[HSE06-D3(BJ)//r²SCAN+rVV10] otherwise Br-saturated Si(001)(2×1), reaction B2H6(g) → BH3* + BH3(g) (dissociative adsorption) at the two atoms of one dimer (bare Si and bare Si), periodic surface cell, 2.36 nm² (remark: r2SCAN+rVV10 missed its lab check on barriers; the saddle covers only part of the step): activation energy with respect to the adsorbed reactant = 0.20 eV, ETS relative to separated reactants = -0.33 eV, overall energy barrier including desorption (largest rise from any state to a later one) = 0.56 eV
[r²SCAN+rVV10] amorphous phase of Al₂O₃, reaction Al-O + CH3OH → Al-OCH3 + H-O of one molecule with one Al-O bond, one typical site: 1.81 Å bond, attacked Al with 4 O neighbors, leaving O with 4 Al neighbors, angles to the bond 105°, 106° and 109° (remark: barely checked against measurements; a learned potential made the glass; other bonds change too; probably about 0.2 eV too low, to judge by coupled cluster on molecules; the search is unsure in glasses with a metal; includes the molecule's move from another atom, where it may react more easily; a higher saddle may lie on the way): reaction barrier measured from the molecule's most stable state beside the bond = 1.46 eV
[r²SCAN+rVV10] amorphous Si₂N₂O substrate exposing 1.7 NH₂, 3.4 OH and 3.4 NH sites per square nanometer, reaction Ru(tmm)(CO)3 → RuC7H6O3* (in which the surface's Si-N bond parts; Ru(tmm)(CO)3 = tricarbonyl(trimethylenemethane)ruthenium), simulation cell cross-section 1.18 nm² (remark: this method missed its lab check on barriers; its edge-sharing tetrahedra may be unusually reactive; one patch of a glass that a learned potential made; the slab has a lower form): energy barrier with respect to the adsorbed state = 2.19 eV, ETS relative to the separated reactants = 1.45 eV
[ωB97M-V//r²SCAN+rVV10] OH-terminated α-cristobalite SiO₂(101), 4.9 single SiOH/nm², reaction O-Hf(NEtMe)2(OH)* + H2O → O-Hf(NEtMe)(OH)2* + HNEtMe (co-reactant's ligand exchange; following O-H* + Hf(NEtMe)4 → O-Hf(NEtMe)3* + HNEtMe and then O-Hf(NEtMe)3* + H2O → O-Hf(NEtMe)2(OH)* + HNEtMe; the grafted Hf is bonded to one O and one OH of the surface), periodic surface cell, 1.63 nm² (remark: r2SCAN+rVV10 missed its lab check on barriers; a lower path may exist): activation energy with respect to the adsorbed reactant = 0.50 eV, ETS relative to separated reactants = -0.26 eV, reverse barrier height with respect to the products in their adsorbed state = 0.95 eV, overall energy barrier including desorption (largest rise from any state to a later one) = 0.88 eV
[r²SCAN on r²SCAN+rVV10 geometries] a-Si:H supercell of composition H₁₂Si₁₀₈ (hydrogen atomic fraction 10%), reaction Si-Si + NH3 → Si-NH2 + H-Si of one molecule with one Si-Si bond, cleaving one typical 2.33 Å bond, attacked Si 4-fold and leaving Si 4-fold coordinated by Si, angles to the bond at the leaving atom 98°, 99° and 102° (remark: barely checked against measurements; a learned potential made the glass; other bonds change too; probably about 0.2 eV too low, to judge by coupled cluster on molecules): reaction barrier measured from the molecule's most stable state beside the bond = 4.91 eV
[ωB97M-V//r²SCAN+rVV10] amorphous InGaZnO4 with 6.9 OH per nm², reaction O-Si(OEt)3* + H2O → O-Si(OH)(OEt)2* + EtOH (co-reactant's ligand exchange; following O-H* + Si(OEt)4 → O-Si(OEt)3* + EtOH; the grafted Si is bonded to one O of the surface), 1.16 nm² cell (remark: r2SCAN+rVV10 missed its lab check on barriers; one patch of a glass that a learned potential made; the barrier may be largely the molecule's release from another site): activation energy with respect to the adsorbed reactant = 1.50 eV, ETS relative to separated reactants = 0.57 eV, reverse barrier height with respect to the products in their adsorbed state = 1.07 eV
[RPBE//r²SCAN+rVV10] clean Ge(001)-(2×1) apart from the reaction site, reaction GeH2* → GeH* + H* (decomposition of an adsorbed fragment; the group's H moves to a surface Ge atom that is two bonds from its site) bridging the two atoms of one dimer (Ge and Ge), periodic surface cell, 2.56 nm² (remark: r2SCAN+rVV10 missed its lab check on barriers): forward reaction barrier, Ea,fwd = 0.88 eV, Ea,rev = 1.00 eV
[rev-vdW-DF2//r²SCAN+rVV10] Mo(110) with 3.6 Br per nm² on its terrace, etch step *MoBr + *Br → MoBr2(g) (the Mo is an adatom, and takes Br from the terrace), 1.12 nm² cell (remark: not checked against measurements): ΔE‡ = 0.22 eV, energy barrier of the back reaction from the adsorbed products = 0.26 eV
[rev-vdW-DF2//r²SCAN+rVV10] amorphous Si3N4 with 4.3 NH2 and 4.3 NH per nm², reaction N-H* + HfCl4 → N-HfCl3* + HCl (first ligand exchange), periodic surface cell, 1.16 nm² (remark: r2SCAN+rVV10 missed its lab check on barriers; a lower path may exist; its edge-sharing tetrahedra may be unusually reactive; one patch of a glass that a learned potential made): activation energy with respect to the adsorbed reactant = 1.15 eV, ETS relative to separated reactants = -0.69 eV, reverse barrier height with respect to an intermediate = 0.25 eV, overall energy barrier including desorption (largest rise from any state to a later one) = 1.39 eV
[r²SCAN+rVV10] non-crystalline TiO₂ with 4.1 surface OH groups per square nanometer, reaction HfI4 → HfI3* + I*, simulation cell cross-section 1.46 nm² (remark: this method missed its lab check on barriers; one patch of a glass that a learned potential made): energy barrier with respect to the adsorbed state = 0.80 eV, ETS relative to the separated reactants = -1.46 eV
[HSE06-D3(BJ)//r²SCAN+rVV10] non-crystalline HfO₂ with 6.7 surface OH groups per square nanometer, reaction Ru(tmm)(CO)3 → Ru(tmm)(CO)2* + CO (Ru(tmm)(CO)3 = tricarbonyl(trimethylenemethane)ruthenium), simulation cell cross-section 1.19 nm² (remark: r2SCAN+rVV10 missed its lab check on barriers; one patch of a glass that a learned potential made): energy barrier with respect to the adsorbed state = 1.78 eV, ETS relative to the separated reactants = 0.71 eV
[RPBE//r²SCAN+rVV10] InF3(01-12), ligand transfer F* + HCl → Cl* + HF, which hands Cl to a top In atom (originally bonded to 6 F), 1.17 nm² cell (remark: r2SCAN+rVV10 missed its lab check on barriers): reaction barrier with respect to the adsorbed reactant = 0.02 eV, transition state energy with respect to the separated reactants = 0.14 eV, energy barrier of the back reaction from the adsorbed products = 0.73 eV, overall barrier including desorption (largest rise from any state to a later one) = 0.38 eV